Computed values

Within rev-vdW-DF2//r2SCAN+rVV10, germanium (111), monolayer hydrogen-terminated (one H per top Ge atom), after 2.4 H per nm² are replaced by fluorine (1.25 nm² cell) (remark: r2SCAN+rVV10 missed its lab check on level shifts) is found to have a vacuum-level shift ΔE_vac from the unmodified surface, with the slab-interior potential as reference of 0.88 eV.